Computed values

- Sr2TiTaO6 (P4/mmm): r²SCAN density of states within about 0.4 eV of the Fermi level 0.209 states/eV per atom
- pyrite-type nickel diarsenide, neutral nickel-site vacancy, 24-site supercell: PBE density of states within about 0.4 eV of the Fermi level 0.431 states/eV per atom
- C2Si3 (Cm): PBE density of states within about 0.4 eV of the Fermi level 0.207 states/eV per atom
- SrCa3 (Pm-3m): PBE density of states within about 0.4 eV of the Fermi level 1.229 states/eV per atom, energy of mixing from Sr and Ca in the Fm-3m structure 12.85 meV/atom
- WMo3Pt2Ag2 (Pm), magnesium-on-silver substitution (next to 2 Ag, 6 Mo and 4 Pt), 25% Mg-doped: PW91 density of states within about 0.4 eV of the Fermi level 0.799 states/eV per atom
- Sr2Pd2In (C2/c), Pb substituting for In, 12.5% Pb: r²SCAN density of states within about 0.4 eV of the Fermi level 0.432 states/eV per atom
- rock-salt hafnium mononitride: PBEsol density of states within about 0.4 eV of the Fermi level 0.293 states/eV per atom
- Sn2Ge3Si3 (Pm): PBE density of states within about 0.4 eV of the Fermi level 0.099 states/eV per atom
- TiNbCuAl5 (P4/mmm), zirconium-on-niobium substitution, on 1 of 4 sublattice sites: r²SCAN density of states within about 0.4 eV of the Fermi level 0.636 states/eV per atom
- ZrMoTe4 (P-6m2): rev-vdW-DF2 density of states within about 0.4 eV of the Fermi level 0.405 states/eV per atom
- HfZrTiN3 (P3m1): PBEsol density of states within about 0.4 eV of the Fermi level 0.336 states/eV per atom
- Ti2CN (R-3m): r²SCAN density of states within about 0.4 eV of the Fermi level 0.304 states/eV per atom
- ScTaH2 (Pmmm), Bi substituting for Sc, under -0.75% of biaxial strain in the (001) plane ({001} on the underlying tetragonal axes), 25% Bi: r²SCAN density of states within about 0.4 eV of the Fermi level 0.429 states/eV per atom
- TiCoSi (P-62m): LDA (VWN) density of states within about 0.4 eV of the Fermi level 0.750 states/eV per atom
- NbSSe (P-6m2), tellurium-on-selenium substitution, on 1 of 8 sublattice sites: GFN1-xTB (tight binding) (remark: doubtful: the cells may differ in a second way, such as a distortion that only some of them made, so their differences needn't come from the stated change) density of states within about 0.4 eV of the Fermi level 1.006 states/eV per atom
- TiMoN2 (P3m1), neutral nitrogen-site vacancy (site 2 of 4), 32-site supercell: LDA density of states within about 0.4 eV of the Fermi level 0.576 states/eV per atom